We ran r2SCAN shifted to the HSE06 gap on Ca₃S₄Sn (P4/mmm) and found that its refractive index at long wavelengths is 3.01, its electronic permittivity is 9.08, its refractive index at 589 nm is 3.06, its birefringence at long wavelengths is 0.749, its birefringence at 589 nm is 0.560 and its onset of direct absorption at 1 per μm is 0.75 eV.